First-principles data

PbS2 (Pa-3) by mBEEF => calculated bandgap energy 1.30 eV
FeB (Cmcm), (100) surface, 7.1 Å film by HSE06 (remark: doubtful: it includes the strain energy of another functional's geometry) => E_surf 2.79 J m⁻²
Au3Rb2CsSbAs (Cm) by r2SCAN0 => 50th-percentile optical transition energy 4.546 eV
CaCo2SiGe (I4mm) by r²SCAN => unit-cell edge length a 3.897 angstrom, cell parameter along the c axis 10.10 angstrom
KNa2NiO2 (I4/mmm), Fe substituting for Ni, 1 in 5 by r²SCAN (remark: doubtful: the cells may be in different spin or electronic states, so their differences needn't come from the stated change) => spin polarization near EF -98.94 %, highest spin moment of any atom 2.619 μB
PtZnLa2O6 (C2/m), substitutional Ga impurity at the Zn site (Ga_{Zn}), sublattice concentration 1/4 by WC (remark: doubtful: the moment doesn't fit the electron count, so bands are partly filled on this k-mesh) => net magnetic moment of the simulation cell (spin only) 0.553 μB, highest spin moment of any atom 0.137 μB
InAgPdHf (F-43m), (110) slab, 4.7 Å slab by r²SCAN => average nearest-neighbour interatomic distance 2.764 angstrom, film thickness measured between the outermost atomic centers 3.330 angstrom, minimum atomic pair distance r_min 2.624 angstrom
Pu2Rh2In (P4/mbm), (100) surface, 11.1 Å film by LDA => net magnetization 1.98 Bohr magnetons per atom
RuYSi (Pnma), (010) slab, 4.3 Å slab by r²SCAN => calculated bandgap energy 0.00 eV
MoV2B6 (P6/mmm), substitutional Ti impurity at the vanadium site (Ti_{V}), sublattice concentration 1/6 by GGA-PBEsol => D(E) averaged from about 0.4 eV below to about 0.4 eV above EF 0.404 states/eV per atom
RuAs3 (P-1), (001) slab, 3.9 Å slab by r²SCAN => average nearest-neighbour interatomic distance 2.395 angstrom, film thickness measured between the outermost atomic centers 3.251 angstrom, minimum atomic pair distance r_min 2.311 angstrom
HgAg4Ge2S7 (Cc), substitutional Pt impurity at the Ag site (Pt_{Ag}) (site 4 of 4), sublattice concentration 1/8 by PET-OMat-S (machine-learned potential) => energy of substitution 1.20 eV
Ga2In3PSb4 (Imm2), (100) slab, 6.6 Å slab by r²SCAN => E_vac − E_VBM 4.73 eV
WTiN2 (P3m1), (11-20) slab, 7.6 Å slab by optB88-vdW => D(E) averaged from about 0.2 eV below to about 0.2 eV above EF 0.472 states/eV per atom
Cu3Ag2 (I4/mmm), (101) slab, 8.2 Å slab by MS0 (remark: doubtful: it includes the strain energy of another functional's geometry) => E_surf 1.37 J m⁻²
hexagonal Cr2N, substitutional Ti impurity at the Cr site (Ti_{Cr}), sublattice concentration 1/18 by vdW-DF-cx (remark: doubtful: it includes the strain energy of another functional's geometry) => energy of substitution -1.56 eV
AuN2Te (P-1) by evGW0@r2SCAN => calculated bandgap energy 2.14 eV
AgCd3Ca4 (Im-3m) by GGA-PBEsol => polycrystalline longitudinal elastic wave velocity vl 3.560 km/s, transverse wave speed cT in a polycrystalline solid 1.919 km/s, θD from elastic constants 214.9 K
SnMgP (P4/nmm), (100) slab, 17.5 Å slab by HSE06 (remark: doubtful: it includes the strain energy of another functional's geometry) => E_surf 0.45 J m⁻²
Al2WTi4C3 (R3m), neutral W vacancy (V_{W}), 40-atom cell, chemical potentials of the pure elements by GGA-PBEsol => formation energy E_f 3.07 eV
MgGeSbAs (I2_12_12_1) by LC-ωPBE (remark: doubtful: it includes the strain energy of another functional's geometry) => energy relative to the composition-weighted average of MgGeAs2 and MgGeSb2 in their I-42d forms 26.89 meV per atom
Al3Rh2Nb, (110)-oriented slab, ~8 Å thick, indexed on the ordered crystal's axes, outermost Al replaced by Ag by HSE06 => WF 4.52 eV
Be2Cl3I (Cm), Ga substituting for Be, 1 in 12 by rVV10 => net magnetic moment of the simulation cell (spin only) 1 μB, highest spin moment of any atom 0.290 μB
GaRh2V (P4/mmm), (110) slab, 3.9 Å slab by PET-OMat-S (machine-learned potential) => E_surf 2.02 J m⁻²